DFT results

With LDA, we obtain for a lanthanum dopant on a hafnium site (La_Hf) in HfS₄Sn [P2/m, #10] (at +1.5% equibiaxial strain parallel to the (100) plane ({0001} in the hexagonal setting), 1 of every 4 replaced) (remark: doubtful: it includes the strain energy of another functional's geometry) a substitution energy of 0.57 eV. With mBJ, we obtain for an arsenic dopant on a selenium site (As_Se) in ordered ZnS₀.₇₅Se₀.₂₅ [Pmm2, #25] (on 1 of 4 sublattice sites) a total magnetic moment per cell of 1 μB and a maximum atom-resolved spin moment of 0.320 μB. With PBE+D3(BJ), we obtain for a 2D sheet of ordered InTe₀.₅Se₀.₅ [Cm, #8] (number of layers: 2) a mean NN distance of 2.726 Å, a height difference Δz between the highest and lowest atoms of 14.38 Å and an average interlayer distance d of 8.570 Å. Calculations on Bi2Sb2SeSTe4 [Cm] with PBE+D3(BJ) yield an electron band mass of 0.16 m_0.